{"compound": "Cd2ZnHgSe2Te2", "space_group": "Pm", "system": "(1+1) SL", "method": "PET-MAD-S 1.6 (machine-learned potential)", "shear modulus (Hill average) [GPa]": 15.88, "Young's modulus (Hill average) [GPa]": 42.57, "Poisson's ratio (Hill average)": 0.340, "longitudinal speed of sound in a polycrystal [km/s]": 3.259, "transverse speed of sound in a polycrystal [km/s]": 1.605, "elastic Debye temperature [K]": 171.8}
{"compound": "CsSnBrCl2 perovskite", "space_group": "P4/mmm", "method": "PET-OMAD-S (machine-learned potential)", "shear modulus (Hill average) [GPa]": 9.65, "Young's modulus (Hill average) [GPa]": 25.55, "elastic constant C11 [GPa]": 56.29, "elastic constant C12 [GPa]": 9.53, "elastic constant C13 [GPa]": 8.11, "elastic constant C33 [GPa]": 53.45}
{"compound": "HfZrNb2N4", "space_group": "Pmm2", "system": "(1+1) SL", "method": "PET-OMat-S (machine-learned potential)", "shear modulus (Hill average) [GPa]": 145.5, "Young's modulus (Hill average) [GPa]": 372.1, "Poisson's ratio (Hill average)": 0.278, "longitudinal speed of sound in a polycrystal [km/s]": 7.118, "transverse speed of sound in a polycrystal [km/s]": 3.945, "elastic Debye temperature [K]": 582.1}
{"compound": "FePt2Ni", "space_group": "Pmmm", "method": "PET-OMat-S (machine-learned potential)", "shear modulus (Hill average) [GPa]": 114.2, "Young's modulus (Hill average) [GPa]": 286.1, "Poisson's ratio (Hill average)": 0.252, "longitudinal speed of sound in a polycrystal [km/s]": 4.652, "transverse speed of sound in a polycrystal [km/s]": 2.679, "elastic Debye temperature [K]": 375.1}
{"compound": "CsRbO2", "space_group": "Pmmm", "system": "2 + 2 superlattice", "method": "MACE-MPA-0+D3(BJ) (machine-learned potential)", "shear modulus (Hill average) [GPa]": 6.41, "Young's modulus (Hill average) [GPa]": 17.65, "Poisson's ratio (Hill average)": 0.378, "longitudinal speed of sound in a polycrystal [km/s]": 2.790, "transverse speed of sound in a polycrystal [km/s]": 1.236, "elastic Debye temperature [K]": 142.4}
{"compound": "TiWSeS", "space_group": "P3m1", "method": "PET-OMAD-S (machine-learned potential)", "shear modulus (Hill average) [GPa]": 101.8, "Young's modulus (Hill average) [GPa]": 254.6, "elastic constant C11 [GPa]": 255.5, "elastic constant C12 [GPa]": 104.4, "elastic constant C13 [GPa]": 129.5, "elastic constant C33 [GPa]": 311.9}
{"compound": "MgCdZn2O4", "space_group": "P4/mmm", "system": "(1+1) SL", "method": "SevenNet-l3i5 (machine-learned potential)", "shear modulus (Hill average) [GPa]": 56.77, "Young's modulus (Hill average) [GPa]": 151.4, "elastic constant C11 [GPa]": 244.7, "elastic constant C12 [GPa]": 104.7, "elastic constant C13 [GPa]": 115.3, "elastic constant C33 [GPa]": 203.8}
{"compound": "MgZnCd2Se4", "space_group": "Pm", "system": "1 + 1 superlattice", "method": "MACE-MPA-0+D3(BJ) (machine-learned potential)", "shear modulus (Hill average) [GPa]": 15.01, "Young's modulus (Hill average) [GPa]": 40.87}
{"compound": "CaH2", "space_group": "Fm-3m", "method": "r²SCAN+D3(BJ)", "shear modulus (Hill average) [GPa]": 33.86, "Young's modulus (Hill average) [GPa]": 81.47, "elastic constant C11 [GPa]": 96.90, "elastic constant C12 [GPa]": 20.11, "elastic constant C44 [GPa]": 31.14, "Poisson's ratio (Hill average)": 0.203}
{"compound": "Ga3AlP2SbAs", "space_group": "Pm", "system": "(2+2) SL", "method": "PET-OMat-S (machine-learned potential)", "shear modulus (Hill average) [GPa]": 38.18, "Young's modulus (Hill average) [GPa]": 94.93, "Poisson's ratio (Hill average)": 0.243, "Vickers hardness (empirical estimate) [GPa]": 5.766, "longitudinal speed of sound in a polycrystal [km/s]": 5.096, "transverse speed of sound in a polycrystal [km/s]": 2.969}
{"compound": "TiAlW4", "space_group": "Cmme", "system": "2 + 2 superlattice", "method": "EAM (force field)", "shear modulus (Hill average) [GPa]": 79.90, "Young's modulus (Hill average) [GPa]": 208.1}
{"compound": "HgZnTeSe", "space_group": "R3m", "method": "SevenNet-l3i5 (machine-learned potential)", "shear modulus (Hill average) [GPa]": 13.34, "Young's modulus (Hill average) [GPa]": 35.86, "elastic constant C11 [GPa]": 56.14, "elastic constant C12 [GPa]": 27.40, "elastic constant C13 [GPa]": 26.57, "elastic constant C33 [GPa]": 73.69}